We ran r²SCAN+rVV10 on polar orthorhombic (Pca21) ZrO2 with Y on 6.25% of the cation sites and compensating vacancies on 1.56% of the O sites ((111) film, in-plane biaxial strain +1%, a single quasi-random Zr30Y2O63 configuration, best (lowest) unconstrained path found for reversing P in 32 f.u.) (remark: not checked against measurements) and found that its polarization reversal barrier is 21.9 meV per formula unit.

When polar orthorhombic (Pca21) HfO2 with Ni on 6.25% of the cation sites and compensating vacancies on 3.12% of the O sites (unstressed, one Hf30Ni2O62 SQS, uniform polarization inversion, SA-type oxygen displacement across the cation planes, Pbcm structure on the path) is calculated with DFT (PBEsol) (remark: not checked against measurements), the polarization reversal barrier is 172.9 meV per formula unit, the energy of the polarization-reversed state with respect to the starting state, for a fixed dopant arrangement is 25.4 meV per formula unit and the spontaneous polarization Ps (half the switched charge along c) is 69.4 μC cm⁻².

We ran DFT-LDA on (Ca, Hf)-codoped w-GaN with Ca on 12.5% and Hf on 12.5% of cation sites (zero stress, single Ga36Ca6Hf6N48 SQS, homogeneous polarization switching via the nonpolar h-BN-like phase) (remark: not checked against measurements) and found that its polarization reversal barrier is 262.5 meV per formula unit, its energy of the polarization-reversed state with respect to the starting state, for a fixed dopant arrangement is -3.4 meV per formula unit and its spontaneous polarization Ps (half the switched charge along c) is 120.7 μC cm⁻².

When polar orthorhombic (Pca21) ZrO2 with Gd on 6.25% of the cation sites and F on 3.12% of the anion sites (stress-free, one quasi-random Zr30Gd2O62F2 cell, uniform polarization reversal with the polar and spacer layers swapping roles) is calculated with HSE06 on r²SCAN+rVV10 geometries (remark: not checked against measurements), the polarization reversal barrier is 47.3 meV per formula unit.

When polar orthorhombic (Pca21) Hf0.5Zr0.5O2 with Sr on 3.12% of the cation sites and compensating vacancies on 1.56% of the O sites (fully relaxed at zero stress, one Zr16Hf15SrO63 special quasirandom structure, uniform switching path that exchanges the polar and spacer layers) is calculated with DFT (PBEsol) (remark: not checked against measurements), the polarization reversal barrier is 53.9 meV per formula unit, the energy of the polarization-reversed state with respect to the starting state, for a fixed dopant arrangement is 19.5 meV per formula unit and the spontaneous polarization Ps (half the switched charge along c) is 49.5 μC cm⁻².

When wurtzite GaN with Sc on 16.7% of the cation sites, with the dopants filling whole columns along c (stress-free, Ga40Sc8N48 cell, uniform polarization reversal through the layered hexagonal structure) is calculated with DFT-LDA (remark: not checked against measurements), the polarization reversal barrier is 330.9 meV per formula unit and the energy of the polarization-reversed state with respect to the starting state, for a fixed dopant arrangement is -0.1 meV per formula unit.

We ran DFT-LDA on polar orthorhombic (Pca21) Hf0.5Zr0.5O2 with Ca on 3.12% of the cation sites and compensating vacancies on 1.56% of the O sites ((111) film at 0% biaxial strain, one quasi-random Zr16Hf15CaO63 cell, uniform polarization reversal through the tetragonal structure) (remark: not checked against measurements) and found that its polarization reversal barrier is 44.0 meV per formula unit, its energy of the polarization-reversed state with respect to the starting state, for a fixed dopant arrangement is 16.3 meV per formula unit and its spontaneous polarization Ps (half the switched charge along c) is 51.3 μC cm⁻².

We ran r²SCAN+rVV10 on polar orthorhombic (Pca21) ZrO2 with Sc on 6.25% of the cation sites and compensating vacancies on 1.56% of the O sites ((111) film, -1% biaxial strain, Zr30Sc2O63 SQS cell, homogeneous polarization switching via Pbcm with O crossing the cation planes) (remark: not checked against measurements) and found that its polarization reversal barrier is 128.5 meV per formula unit, its energy of the polarization-reversed state with respect to the starting state, for a fixed dopant arrangement is 4.1 meV per formula unit, its spontaneous polarization Ps (half the switched charge along c) is 65.6 μC cm⁻² and its spontaneous polarisation normal to the film surface, Ps,⊥ is 38.6 μC cm⁻².

We ran DFT (PBEsol) on Gd/Nb co-substituted Pca2₁ ZrO2 (Gd on 6.25% of cation sites, Nb on 6.25% of cation sites) (fully relaxed at zero stress, one Zr28Gd2Nb2O64 special quasirandom structure, uniform switching path that exchanges the polar and spacer layers) (remark: not checked against measurements) and found that its polarization reversal barrier is 31.8 meV per formula unit, its energy of the polarization-reversed state with respect to the starting state, for a fixed dopant arrangement is -1.8 meV per formula unit and its spontaneous polarization Ps (half the switched charge along c) is 53.9 μC cm⁻².

When polar orthorhombic ZrO2 (space group 29) with a cation-site Ti fraction of 6.25% ((001) film with εxx = εyy = -3% in the film plane, one Zr30Ti2O64 SQS supercell, homogeneous reversal, former spacer layers carrying the polarization afterwards and former polar layers acting as spacers) is calculated with r²SCAN+rVV10 (remark: not checked against measurements), the polarization reversal barrier is 51.2 meV per formula unit, the energy of the polarization-reversed state with respect to the starting state, for a fixed dopant arrangement is 0.0 meV per formula unit and the spontaneous polarization Ps (half the switched charge along c) is 65.4 μC cm⁻².

We ran DFT (PBEsol) on Y- and F-doped o-HfO2 (Pca2₁), Y on 12.5% of cation sites and F on 6.25% of anion sites (unstressed, one Hf28Y4O60F4 SQS, uniform polarization inversion, SA-type oxygen displacement across the cation planes, Pbcm structure on the path) (remark: not checked against measurements) and found that its polarization reversal barrier is 154.4 meV per formula unit, its energy of the polarization-reversed state with respect to the starting state, for a fixed dopant arrangement is 9.6 meV per formula unit and its spontaneous polarization Ps (half the switched charge along c) is 63.5 μC cm⁻².

When polar orthorhombic (Pca21) ZrO2 with Si on 6.25% of the cation sites (stress-free, one quasi-random Zr30Si2O64 cell, uniform polarization reversal with the polar and spacer layers swapping roles) is calculated with HSE06 on r²SCAN+rVV10 geometries (remark: not checked against measurements; the path passes a structure below both polar states), the polarization reversal barrier is 14.4 meV per formula unit.